| Compound | Space group | Case | Method | Minimum direct band gap E<sub>g</sub> (G0W0 on r2SCAN) [eV] | Difference between the direct and fundamental band gaps (G0W0 from r2SCAN) [eV] |
|---|---|---|---|---|---|
| ordered Cs<sub>0.5</sub>Li<sub>0.5</sub>Si | #227 | start: r²SCAN | G0W0 from r²SCAN | 1.59 | 0.00 |
| Ga<sub>2</sub>GeP<sub>4</sub>Zn | #82 | start: r²SCAN | G0W0 from r²SCAN | 1.98 | 0.19 |